Simulation summary

HSE06 hybrid DFT run on Ca6HfO8 [Fm-3m] finished: calculated band gap = 5.67 eV
PET-OMat-S (machine-learned potential) run on V3N2 [R-3c], neutral N interstitial, 40-atom cell, V-rich finished: formation energy = 1.93 eV